Crystal	Theory	Remark	Si_Al defect formation energy with chemical potentials from solid Si and solid Al [eV]
Al-terminated NiAl(100) with one Al atom in the surface plane replaced by Si	rev-vdW-DF2	this method missed its lab check on pure metals; the clean slab may be magnetic	0.33